First-principles data

| Crystal | Theory | Remark | log10 k at 100 °C (high-pressure limit, k in cm³ molecule⁻¹ s⁻¹) | log10 k at 200 °C (high-pressure limit, k in cm³ molecule⁻¹ s⁻¹) | log10 k at 300 °C (high-pressure limit, k in cm³ molecule⁻¹ s⁻¹) | log10 k at 400 °C (high-pressure limit, k in cm³ molecule⁻¹ s⁻¹) |
|---|---|---|---|---|---|---|
| gas-phase ligand-exchange reaction WO2Cl2 + Si2H6 → WH(O)2Cl + SiH3SiH2Cl | transition-state theory with Eckart tunneling on ωB97M-V//ωB97X-D3(BJ) | not checked against measurements | -29.0 | -25.9 | -23.9 | -22.5 |